Simulation summary

[r²SCAN + harmonic transition-state theory] regular (non-defect) O atom near the Si4O5N2-on-Si(001) interface, 0.6 Å into the Si from interface 2, total charge +1, reaction: H in a bond of the channel → H on the interface's O (remark: one path at one site in one model; an end point may not be fully relaxed; the reactants have a lower arrangement; only H's modes are counted; no tunnelling; not checked against measurements): k_f,H/k_f,D at 125 °C = 2.4, k_f,H/k_f,D at 400 °C = 1.8
[r²SCAN + harmonic transition-state theory] near-interface Ga dangling bond backed by three As, Al2O3 on In0.5Ga0.5As(110), 1.2 Å into the In0.5Ga0.5As from interface 1, the upper (110) face of In0.5Ga0.5As against Al2O3, total charge 0, reaction: Ga• + NH3 → Ga-NH2 + H (remark: one path at one site in one model; the released atom ends up bonded, not free; only H's modes are counted; no tunnelling; not checked against measurements): k_f,H/k_f,D at 125 °C = 5.4, k_f,H/k_f,D at 400 °C = 2.8, reverse H/D kinetic isotope effect at 125 °C = 2.2, reverse H/D kinetic isotope effect at 400 °C = 1.7
[r²SCAN + harmonic transition-state theory] missing O atom near the interface of Al-doped HfO2/SiO2 on an Si(001) substrate, 0.8 Å into the amorphous SiO2 from interface 2, the first interface of SiO2 with HfO2, total charge 0, reaction: Si-Si + HF → Si-F + H-Si (remark: one path at one site in one model; may include a change elsewhere in the stack; only H's modes are counted, with one too many at the saddle; no tunnelling; not checked against measurements): k_f,H/k_f,D at 125 °C = 1.3, k_f,H/k_f,D at 400 °C = 1.1, reverse H/D kinetic isotope effect at 125 °C = 0.8, reverse H/D kinetic isotope effect at 400 °C = 0.9
[r²SCAN + harmonic transition-state theory] O vacancy close to the interface of polar 4H-SiC surfaces with nitrided SiO2, 5.6 Å into the amorphous SiO2 from interface 1, the Si face, (0001), of 4H-SiC against nitrided SiO2, total charge +1, reaction: Si-H-Si → Si-Si + H on a nearby anion (remark: one path at one site in one model; only H's modes are counted; no tunnelling; not checked against measurements): k_f,H/k_f,D at 125 °C = 1.7, k_f,H/k_f,D at 400 °C = 1.5, reverse H/D kinetic isotope effect at 125 °C = 2.3, reverse H/D kinetic isotope effect at 400 °C = 1.7